Simulation summary

Crystal & Space group & Theory & Result \\
\hline
tetragonal Cu2InBSe4 & I-42m, no. 121 & r2SCANh & net magnetization 0.0 μB per atom \\
cubic PaCu2In & Fm-3m, no. 225 & PBEsol & resistivity of a square wire of width 8 nm at 300 K, including spin-orbit coupling 31.4 uOhm cm \\
monoclinic Y5Ru & C2/m, no. 12 & r2SCAN & formation enthalpy -0.1 eV atom⁻¹ \\
(30-31)-oriented delta-MoN surface & P6_3mc, no. 186 & r2SCAN & E_surf 2.5 J/m2 \\